Computed values

PET-OMat-S (machine-learned potential) predicts that NaC [Immm] has an energy relative to the I41/acd phase of -1.210 meV per atom.